Computed values

When orthorhombic TiZnCu2S2Se2 (Aem2) is calculated with DFT (r2SCAN), the calculated energy gap is 0.0 eV.

When triclinic C4H5NO4Se (P-1) (+0.8% uniaxial strain along [010]) is calculated with HSE06+D3(BJ), the calculated energy gap is 4.7 eV.